{"formula": "ZnBe4Se5", "sg": "Imm2", "xc": "hybrid DFT (HSE06)", "theoretical lowest direct bandgap [eV]": 3.33}